Computed values

TaMoN (space group P4/nmm, no. 129) was studied in DFT-r2SCAN, where its density equals 13.02 g/cm³, its decomposition energy (negative if stable) equals 20 meV atom⁻¹ and its DOS(E$_F$) equals 0.24 per eV per atom. As measured, BaSiF6 (rhombohedral, R-3m) has a density of 4.29 g/cm³. BaSiF$_6$ (barium fluorosilicate) (space group R$\bar{3}$, no. 148) was studied in DFT-r2SCAN, where its density equals 4.47 g/cm³ and its cohesion energy equals 5.34 eV atom⁻¹. Within DFT-r2SCAN, Cu3SiAsSe3 (space group Pmn21) is found to have a density of 5.40 g/cm³, a decomposition energy (negative if stable) of 60 meV atom⁻¹, a cohesion energy of 3.57 eV atom⁻¹ and a DOS(E$_F$) of 0.49 per eV per atom. Within DFT-r2SCAN, W$_5$ReC$_6$ (space group P$\bar{6}$2m, no. 189) is found to have a density of 15.79 g/cm³, a decomposition energy (negative if stable) of 6 meV atom⁻¹, a cohesion energy of 7.91 eV atom⁻¹ and a DOS(E$_F$) of 0.12 per eV per atom. KSbO$_2$ (space group C2/c, no. 15) was studied in r2SCAN+rVV10, where its density equals 4.42 g/cm³, its decomposition energy (negative if stable) equals -36 meV atom⁻¹ and its cohesion energy equals 4.03 eV atom⁻¹. Cu$_2$Ta$_4$O$_{11}$ (space group C2/c, no. 15) (spin-unpolarized) was studied in r2SCAN+U, where its density equals 8.16 g/cm³. Within DFT-r2SCAN, Ga$_6$ON$_5$ (space group R3m, no. 160) is found to have a density of 6.05 g/cm³, a decomposition energy (negative if stable) of 34 meV atom⁻¹ and a cohesion energy of 4.46 eV atom⁻¹. Measurements on Ti (P63/mmc) find a density of 4.54 g/cm³ (hexagonal) and a cohesive energy of 469.9 kJ/mol. alpha-titanium was studied in DFT-r2SCAN, where its density equals 4.59 g/cm³, its decomposition energy (negative if stable) equals 22 meV atom⁻¹, its cohesion energy equals 4.67 eV atom⁻¹ and its DOS(E$_F$) equals 0.81 per eV per atom.